Calculations on an O₄SnZr(001) slab (No. 15) (7.6 Å thick layer) with SevenNet-0+D3(BJ) (machine-learned potential) yield a surface formation energy of 1.36 J/m^2. Calculations on the (100) surface of BeZn2Te3 (Imm2) (10.4 Å film) with HSE12 (remark: doubtful: it includes the strain energy of another functional's geometry) yield a surface formation energy of 0.31 J/m^2. With DFT (PBEsol), we obtain for the (100) surface of SnPtO4 (Cmmm) (16.3 Å film) a surface formation energy of 1.58 J/m^2. With hybrid DFT (HSE06), we obtain for an Ag₂BaGeS₄(001) slab (No. 23) (8.0 Å thick layer) a surface formation energy of 0.27 J/m^2. With BLYP, we obtain for the (101) surface of VMo4GeSi2 (I4/mcm) (4.3 Å film) (remark: doubtful: it includes the strain energy of another functional's geometry) a surface formation energy of 1.34 J/m^2. Calculations on an Ag₅Pt₂(100) slab (No. 12) (8.9 Å thick layer) with MACE-MPA-0 (machine-learned potential) yield a surface formation energy of 1.38 J/m^2. Calculations on the (010) surface of SrPt2As2 (P21/c) (4.5 Å film) with DFT (r2SCAN) yield a surface formation energy of 0.63 J/m^2. Calculations on a Sc₃Zr(110) slab (No. 123) (9.0 Å thick layer) with HSEsol (remark: doubtful: it includes the strain energy of another functional's geometry) yield a surface formation energy of 1.28 J/m^2.